mono-F-terminated Si(111), one F per top-layer Si, etch step (*Si)SiF3 + HF(g) → *SiH + SiF4(g) (HF breaking the last Si-Si back bond; once the site has reacted with 2 F2), 1.15 nm² cell / transition-state theory on r2SCAN+rVV10 (remark: this method missed its lab check on barriers; a lower path may exist; an adsorbed atom starts beneath the surface) / log10(rate/s⁻¹) per free site, from the gas at 1 Torr and 25 °C -17.7 / log10(rate/s⁻¹) per free site, from the gas at 1 Torr and 250 °C -9.0 / log10(rate/s⁻¹) per free site, from the gas at 1 Torr and 600 °C -4.2 / log10 of the surface reaction rate constant in s⁻¹ at 25 °C, from the adsorbed state -12.1 / log10 of the surface reaction rate constant in s⁻¹ at 250 °C, from the adsorbed state -1.5 / log10 of the surface reaction rate constant in s⁻¹ at 600 °C, from the adsorbed state 4.1
(10-10) surface of AlN with one NH$_2$ bonded to each outermost aluminum atom and one H to each outermost nitrogen atom, etch step *Al + *NH2 + HF(g) → *Al-F + NH3(g) (HF turning NH2 into NH3), 0.93 nm² cell / transition-state theory on r2SCAN+rVV10 (remark: not checked against measurements; a higher saddle may lie on the way; the saddle covers only a later part of the step) / log10(r/s⁻¹) for barrier crossing per vacant site from the gas at 1 Torr and 600 °C 4.4 / common logarithm of the barrier-crossing rate coefficient in s⁻¹ from the beginning of the reaction path at 25 °C 1.9 / common logarithm of the barrier-crossing rate coefficient in s⁻¹ from the beginning of the reaction path at 250 °C 6.5 / common logarithm of the barrier-crossing rate coefficient in s⁻¹ from the beginning of the reaction path at 600 °C 9.0
(101) surface of α-cristobalite SiO$_2$ with a single-silanol density of 4.9 nm⁻², etch step (*O)3Si(CH3) + HF(g) → (*O)2SiF(CH3) + *OH (HF breaking the Si-O back bond), 1.63 nm² cell / transition-state theory on rev-vdW-DF2//r2SCAN+rVV10 (remark: r2SCAN+rVV10 missed its lab check on barriers) / log10(r/s⁻¹) for barrier crossing per vacant site from the gas at 1 Torr and 25 °C -13.4 / log10(r/s⁻¹) for barrier crossing per vacant site from the gas at 1 Torr and 250 °C -6.7 / log10(r/s⁻¹) for barrier crossing per vacant site from the gas at 1 Torr and 600 °C -3.0 / log10 k (k in s⁻¹, reaction from the adsorbed state, 25 °C) -12.3 / log10 k (k in s⁻¹, reaction from the adsorbed state, 250 °C) -1.8 / log10 k (k in s⁻¹, reaction from the adsorbed state, 600 °C) 3.8
β-Si3N4(0001) with 6.0 NH2 and 6.0 NH per nm², etch step (*N)2Si(OH)2 + HCOOH(g) → (*N)Si(OCHO)(OH)2 + *NH (HCOOH breaking the Si-N back bond; once the site has reacted with 1 H2O; the site also has a dative bond to *NH2), 1.50 nm² cell / transition-state theory on ωB97M-V//r2SCAN+rVV10 (remark: r2SCAN+rVV10 missed its lab check on barriers) / log10(rate/s⁻¹) per free site, from the gas at 1 Torr and 25 °C -36.9 / log10(rate/s⁻¹) per free site, from the gas at 1 Torr and 250 °C -21.0 / log10(rate/s⁻¹) per free site, from the gas at 1 Torr and 600 °C -12.3 / log10 of the surface reaction rate constant in s⁻¹ at 25 °C, from the adsorbed state -36.5 / log10 of the surface reaction rate constant in s⁻¹ at 250 °C, from the adsorbed state -15.8 / log10 of the surface reaction rate constant in s⁻¹ at 600 °C, from the adsorbed state -4.8
otherwise H-saturated Ge(001)(2×1), reaction C2H2(g) → C2H2* (addition to dangling bonds; one C atom bonds to each site) at the two atoms of one dimer (bare Ge and bare Ge), 2.56 nm² cell / transition-state theory on HSE06-D3(BJ)//r2SCAN+rVV10 with a ωB97M-V cluster correction (remark: r2SCAN+rVV10 missed its lab check on barriers) / log10(rate/s⁻¹) per free site from the gas at 1 Torr, 300 °C 3.0 / log10(rate/s⁻¹) per free site from the gas at 1 Torr, 400 °C 3.0 / log10(rate/s⁻¹) per free site from the gas at 1 Torr, 500 °C 3.0 / log10 of the surface reaction rate constant in s⁻¹, starting from the adsorbed state, at 300 °C 7.9 / log10 of the surface reaction rate constant in s⁻¹, starting from the adsorbed state, at 400 °C 8.5 / log10 of the surface reaction rate constant in s⁻¹, starting from the adsorbed state, at 500 °C 8.9
amorphous HfO2 with 6.7 F per nm², ligand transfer F* + SiHCl(CH3)2 → Cl* + SiHF(CH3)2, which hands Cl to a top Hf atom (originally bonded to 5 F and 1 O), 1.19 nm² cell / transition-state theory on RPBE//r2SCAN+rVV10 (remark: r2SCAN+rVV10 missed its lab check on barriers; a higher saddle may lie on the way; one patch of a glass that a learned potential made; the barrier may be largely the molecule's release from another site; the surface is metastable, as it has a lower form) / log10(rate/s⁻¹) per free site, from the gas at 1 Torr and 150 °C -11.0 / log10(rate/s⁻¹) per free site, from the gas at 1 Torr and 250 °C -8.8 / log10(rate/s⁻¹) per free site, from the gas at 1 Torr and 350 °C -7.3
bare α-MoO3(010), ligand transfer O* + SOCl2 → O-SOCl* + Cl*, which hands Cl to a top Mo atom (originally bonded to 6 O), 1.29 nm² cell / transition-state theory on RPBE//r2SCAN+rVV10 (remark: not checked against measurements; a lower path may exist; the slab may be too thin) / log10(rate/s⁻¹) per free site, from the gas at 1 Torr and 150 °C -33.4 / log10(rate/s⁻¹) per free site, from the gas at 1 Torr and 250 °C -26.9 / log10(rate/s⁻¹) per free site, from the gas at 1 Torr and 350 °C -22.5
2×1-reconstructed clean Si(001), reaction Si2H6(g) → Si2H5* + H* (dissociative adsorption; Si2H5 goes to the Ge atom and H to the Si atom) at neighbouring atoms of two dimers in one row (bare Si and bare Ge), 2.36 nm² cell / transition-state theory on r2SCAN+rVV10 (remark: this method missed its lab check on barriers; a state with two lone dangling bonds may have a lower, spin-polarized form) / log10(rate/s⁻¹) per free site from the gas at 1 Torr, 400 °C 2.8 / log10(rate/s⁻¹) per free site from the gas at 1 Torr, 600 °C 2.6 / log10(rate/s⁻¹) per free site from the gas at 1 Torr, 800 °C 2.6 / log10(rate/s⁻¹) per free site from the gas at 1 Torr, 1000 °C 2.5 / log10 of the surface reaction rate constant in s⁻¹, starting from the adsorbed state, at 400 °C 9.3 / log10 of the surface reaction rate constant in s⁻¹, starting from the adsorbed state, at 600 °C 10.0
pristine α-Al$_2$O$_3$(0001), reaction H2 → H* + H* (dissociative adsorption), 1.37 nm² cell / transition-state theory on HSE06-D3(BJ)//r2SCAN+rVV10 (remark: r2SCAN+rVV10 missed its lab check on barriers) / log10(rate/s⁻¹) per free site from the gas at 1 Torr, 100 °C -3.9 / log10(rate/s⁻¹) per free site from the gas at 1 Torr, 200 °C -2.4 / log10(rate/s⁻¹) per free site from the gas at 1 Torr, 300 °C -1.3 / log10(rate/s⁻¹) per free site from the gas at 1 Torr, 400 °C -0.6 / log10 of the surface reaction rate constant in s⁻¹, starting from the adsorbed state, at 100 °C 1.8 / log10 of the surface reaction rate constant in s⁻¹, starting from the adsorbed state, at 200 °C 3.9
m-WO$_3$(001), clean surface, etch step HF(g) → F (on 1 W) + H (on 1 O) (HF splitting its H-F bond, starting over W and O), 1.08 nm² cell / transition-state theory on rev-vdW-DF2//r2SCAN+rVV10 (remark: not checked against measurements) / log10(rate/s⁻¹) per free site, from the gas at 1 Torr and 250 °C 3.3 / log10(rate/s⁻¹) per free site, from the gas at 1 Torr and 600 °C 2.9 / log10 of the surface reaction rate constant in s⁻¹ at 25 °C, from the adsorbed state 3.7 / log10 of the surface reaction rate constant in s⁻¹ at 250 °C, from the adsorbed state 7.6 / log10 of the surface reaction rate constant in s⁻¹ at 600 °C, from the adsorbed state 9.8
Si(001)-(2×1) with H on the surrounding sites and one subsurface Sb atom right under the reaction site, reaction Ge2H6(g) → GeH3* + GeH3* (dissociative adsorption) at the two atoms of one dimer (bare Si and bare Si), 2.36 nm² cell / transition-state theory on rev-vdW-DF2//r2SCAN+rVV10 (remark: r2SCAN+rVV10 missed its lab check on barriers) / log10(rate/s⁻¹) per free site from the gas at 1 Torr, 400 °C 0.6 / log10(rate/s⁻¹) per free site from the gas at 1 Torr, 600 °C 1.0 / log10(rate/s⁻¹) per free site from the gas at 1 Torr, 800 °C 1.3 / log10(rate/s⁻¹) per free site from the gas at 1 Torr, 1000 °C 1.6 / log10 of the surface reaction rate constant in s⁻¹, starting from the adsorbed state, at 400 °C 8.7 / log10 of the surface reaction rate constant in s⁻¹, starting from the adsorbed state, at 600 °C 9.6
H-covered GaN(0001), reaction NH3(g) + H* → NH2* + H2(g) (exchange with a surface group; the molecule's H atom bonds to the surface group's H atom, and the rest of the molecule stays on the surface) at a surface Ga atom, H on three top atoms in four, 1.05 nm² cell / transition-state theory on r2SCAN+rVV10 (remark: not checked against measurements) / log10(rate/s⁻¹) per free site from the gas at 1 Torr, 900 °C 4.9 / log10(rate/s⁻¹) per free site from the gas at 1 Torr, 1100 °C 4.8 / log10 of the surface reaction rate constant in s⁻¹, starting from the adsorbed state, at 700 °C 5.5 / log10 of the surface reaction rate constant in s⁻¹, starting from the adsorbed state, at 900 °C 7.0 / log10 of the surface reaction rate constant in s⁻¹, starting from the adsorbed state, at 1100 °C 8.0
4H-SiC(000-1), otherwise H-terminated, reaction SiH3CH3(g) → SiH2CH3* + H* (dissociative adsorption) at two neighbouring top atoms (bare C and bare C), 0.98 nm² cell / transition-state theory on HSE06-D3(BJ)//r2SCAN+rVV10 (remark: r2SCAN+rVV10 missed its lab check on barriers; a spin crossing wasn't calculated; its electronic state is in doubt) / log10(rate/s⁻¹) per free site from the gas at 1 Torr, 1100 °C 2.9 / log10(rate/s⁻¹) per free site from the gas at 1 Torr, 1350 °C 3.0 / log10(rate/s⁻¹) per free site from the gas at 1 Torr, 1600 °C 3.1 / log10 of the surface reaction rate constant in s⁻¹, starting from the adsorbed state, at 1100 °C 10.8 / log10 of the surface reaction rate constant in s⁻¹, starting from the adsorbed state, at 1350 °C 10.9
clean Si(001)-(2×1) with one P substituted at the closest like top-layer site that is not bonded to the reaction site, reaction SiH4(g) → SiH3* + H* (dissociative adsorption) at the two atoms of one dimer (bare Si and bare Si), 2.36 nm² cell / transition-state theory on HSE06-D3(BJ)//r2SCAN+rVV10 (remark: r2SCAN+rVV10 missed its lab check on barriers) / log10(rate/s⁻¹) per free site from the gas at 1 Torr, 400 °C 4.0 / log10(rate/s⁻¹) per free site from the gas at 1 Torr, 600 °C 3.8 / log10(rate/s⁻¹) per free site from the gas at 1 Torr, 800 °C 3.7 / log10(rate/s⁻¹) per free site from the gas at 1 Torr, 1000 °C 3.7 / log10 of the surface reaction rate constant in s⁻¹, starting from the adsorbed state, at 400 °C 10.3 / log10 of the surface reaction rate constant in s⁻¹, starting from the adsorbed state, at 600 °C 10.7
hydrogen-covered germanium (001) 2×1 surface, reaction PH3(g) + H* → PH2* + H2(g) (exchange with a surface group; the two bonds swap partners) at a surface Sn atom next to Ge, 2.56 nm² cell / transition-state theory on rev-vdW-DF2//r2SCAN+rVV10 (remark: not checked against measurements) / log10(rate/s⁻¹) per free site from the gas at 1 Torr, 300 °C -8.8 / log10(rate/s⁻¹) per free site from the gas at 1 Torr, 400 °C -7.0 / log10(rate/s⁻¹) per free site from the gas at 1 Torr, 500 °C -5.6